{"compound": "Ni56Mo21Si23 metallic glass (at.%)", "method": "r²SCAN", "remark": "a learned potential made the glass", "isochoric specific heat capacity from harmonic phonons at 500 K [J/g·K]": 0.403, "isochoric specific heat capacity from harmonic phonons at 600 K [J/g·K]": 0.408}
{"compound": "amorphous Fe68Co19B13", "method": "r²SCAN", "remark": "a learned potential made the glass; some cells are partly ordered", "isochoric specific heat capacity from harmonic phonons at 100 K [J/g·K]": 0.233, "isochoric specific heat capacity from harmonic phonons at 150 K [J/g·K]": 0.328, "isochoric specific heat capacity from harmonic phonons at 200 K [J/g·K]": 0.382, "isochoric specific heat capacity from harmonic phonons at 250 K [J/g·K]": 0.414, "isochoric specific heat capacity from harmonic phonons at 300 K [J/g·K]": 0.435, "isochoric specific heat capacity from harmonic phonons at 400 K [J/g·K]": 0.458}
{"compound": "a-(Al2O3)0.403(ZrO2)0.561(Ta2O5)0.036", "method": "r2SCAN+rVV10", "remark": "a learned potential made the glass", "isochoric specific heat capacity from harmonic phonons at 100 K [J/g·K]": 0.181, "isochoric specific heat capacity from harmonic phonons at 150 K [J/g·K]": 0.300, "isochoric specific heat capacity from harmonic phonons at 200 K [J/g·K]": 0.402, "isochoric specific heat capacity from harmonic phonons at 250 K [J/g·K]": 0.481, "isochoric specific heat capacity from harmonic phonons at 300 K [J/g·K]": 0.542, "isochoric specific heat capacity from harmonic phonons at 400 K [J/g·K]": 0.623}
{"compound": "amorphous Zr58La30Si12 oxide", "method": "r2SCAN+rVV10", "remark": "a learned potential made the glass", "isochoric specific heat capacity from harmonic phonons at 500 K [J/g·K]": 0.498, "isochoric specific heat capacity from harmonic phonons at 600 K [J/g·K]": 0.515}
{"compound": "amorphous SiYAlMgOxNy (Si:Y:Al:Mg = 73:11:10:6, O:N = 80:20)", "method": "r2SCAN+rVV10", "remark": "a learned potential made the glass", "isochoric specific heat capacity from harmonic phonons at 500 K [J/g·K]": 0.880, "isochoric specific heat capacity from harmonic phonons at 600 K [J/g·K]": 0.935}
{"compound": "amorphous Fe81B14Co5", "method": "r²SCAN", "remark": "a learned potential made the glass", "isochoric specific heat capacity from harmonic phonons at 500 K [J/g·K]": 0.478, "isochoric specific heat capacity from harmonic phonons at 600 K [J/g·K]": 0.486}
{"compound": "a-(SiO2)0.542(BaO)0.328(Nb2O5)0.13", "method": "r2SCAN+rVV10", "remark": "a learned potential made the glass", "isochoric specific heat capacity from harmonic phonons at 500 K [J/g·K]": 0.571, "isochoric specific heat capacity from harmonic phonons at 600 K [J/g·K]": 0.598}
{"compound": "a-(Ta2O5)0.602(Al2O3)0.25(HfO2)0.148", "method": "r2SCAN+rVV10", "remark": "a learned potential made the glass", "isochoric specific heat capacity from harmonic phonons at 500 K [J/g·K]": 0.396, "isochoric specific heat capacity from harmonic phonons at 600 K [J/g·K]": 0.412}
{"compound": "a-In2O3–SnO2–ZnO (37 mol% In2O3, 41.1 mol% SnO2, 21.9 mol% ZnO)", "method": "r2SCAN+rVV10", "remark": "a learned potential made the glass", "isochoric specific heat capacity from harmonic phonons at 100 K [J/g·K]": 0.169, "isochoric specific heat capacity from harmonic phonons at 150 K [J/g·K]": 0.245, "isochoric specific heat capacity from harmonic phonons at 200 K [J/g·K]": 0.304, "isochoric specific heat capacity from harmonic phonons at 250 K [J/g·K]": 0.346, "isochoric specific heat capacity from harmonic phonons at 300 K [J/g·K]": 0.377, "isochoric specific heat capacity from harmonic phonons at 400 K [J/g·K]": 0.415}
{"compound": "a-Ge10As32S58 (at.%)", "method": "r2SCAN+rVV10", "remark": "a learned potential made the glass", "isochoric specific heat capacity from harmonic phonons at 500 K [J/g·K]": 0.481, "isochoric specific heat capacity from harmonic phonons at 600 K [J/g·K]": 0.487}
{"compound": "amorphous Hf79Al15La6 oxide", "method": "r2SCAN+rVV10", "remark": "a learned potential made the glass", "isochoric specific heat capacity from harmonic phonons at 100 K [J/g·K]": 0.123, "isochoric specific heat capacity from harmonic phonons at 150 K [J/g·K]": 0.183, "isochoric specific heat capacity from harmonic phonons at 200 K [J/g·K]": 0.230, "isochoric specific heat capacity from harmonic phonons at 250 K [J/g·K]": 0.267, "isochoric specific heat capacity from harmonic phonons at 300 K [J/g·K]": 0.294, "isochoric specific heat capacity from harmonic phonons at 400 K [J/g·K]": 0.329}
{"compound": "amorphous Si59Zn23Y11Na7 oxide", "method": "r2SCAN+rVV10", "remark": "a learned potential made the glass", "isochoric specific heat capacity from harmonic phonons at 500 K [J/g·K]": 0.780, "isochoric specific heat capacity from harmonic phonons at 600 K [J/g·K]": 0.821}
{"compound": "amorphous Si41Ge17Te42", "method": "r2SCAN+rVV10", "remark": "a learned potential made the glass", "isochoric specific heat capacity from harmonic phonons at 100 K [J/g·K]": 0.191, "isochoric specific heat capacity from harmonic phonons at 150 K [J/g·K]": 0.236, "isochoric specific heat capacity from harmonic phonons at 200 K [J/g·K]": 0.263, "isochoric specific heat capacity from harmonic phonons at 250 K [J/g·K]": 0.281, "isochoric specific heat capacity from harmonic phonons at 300 K [J/g·K]": 0.291, "isochoric specific heat capacity from harmonic phonons at 400 K [J/g·K]": 0.304}
{"compound": "a-Ge16Si11P6Se67 (at.%)", "method": "r2SCAN+rVV10", "remark": "a learned potential made the glass", "isochoric specific heat capacity from harmonic phonons at 100 K [J/g·K]": 0.221, "isochoric specific heat capacity from harmonic phonons at 150 K [J/g·K]": 0.272, "isochoric specific heat capacity from harmonic phonons at 200 K [J/g·K]": 0.301, "isochoric specific heat capacity from harmonic phonons at 250 K [J/g·K]": 0.318, "isochoric specific heat capacity from harmonic phonons at 300 K [J/g·K]": 0.329, "isochoric specific heat capacity from harmonic phonons at 400 K [J/g·K]": 0.341}
{"compound": "a-(Ta2O5)0.561(SiO2)0.374(Al2O3)0.065", "method": "r2SCAN+rVV10", "remark": "a learned potential made the glass", "isochoric specific heat capacity from harmonic phonons at 500 K [J/g·K]": 0.413, "isochoric specific heat capacity from harmonic phonons at 600 K [J/g·K]": 0.431}
{"compound": "amorphous SiLaAlOxNy (Si:La:Al = 81:14:5, O:N = 81:19)", "method": "r2SCAN+rVV10", "remark": "a learned potential made the glass", "isochoric specific heat capacity from harmonic phonons at 500 K [J/g·K]": 0.769, "isochoric specific heat capacity from harmonic phonons at 600 K [J/g·K]": 0.817}